Simulation summary

Within PBE, Al incorporated on the Ge sublattice (Al_Ge) in Ge2Si2Ti3V [Pmmm, no. 47] (-1.6% biaxial strain in the (001) plane (indexed on the ordered cell), 25% Al doping) is found to have an a of 3.532 Å, a length of lattice vector b of 4.399 Å, a cell length c of 7.697 Å, a ⟨d_NN⟩ (dopant site, 12-fold coordination) of 2.788 Å and a per-atom volume change ΔV/V_0 of 0.809 %.

N incorporated on the O sublattice (N_O) (site 1 of 3) in CrO3 [Ama2, no. 40] (4.17% N doping) was studied in PBE+D3(BJ), where its a equals 5.767 Å, its length of lattice vector b equals 8.464 Å, its cell length c equals 4.741 Å, its average distance from the dopant site to its nearest neighbor equals 1.618 Å and its per-atom volume change ΔV/V_0 equals -0.748 %.

Within r2SCAN+rVV10, ordered GeS0.25Se0.75 [Pm, no. 6] is found to have an a of 4.531 Å, a length of lattice vector b of 3.750 Å and a cell length c of 10.82 Å.

Within r2SCAN, O6Pb2TiZr [I4mm, no. 107] is found to have an a of 5.693 Å and a cell length c of 8.369 Å.